Formula	Space group	Theory	Bulk modulus B [GPa]
Sc$_3$GaN	Pm$\bar{3}$m	r²SCAN	119
Fe$_4$Co$_5$	I4/mmm	r²SCAN	196
GdGaO$_3$	Pnma	r²SCAN	196
Mn5Co6Ga	Cmmm	r²SCAN	202
T2-Ta$_5$SiB$_2$	-	r²SCAN	257
TaNb$_2$Te$_6$	C2/m	r2SCAN+rVV10	42
Zr$_6$ZnTl	Pm$\bar{3}$	r²SCAN	102
TaW	Fd$\bar{3}$m	r²SCAN	259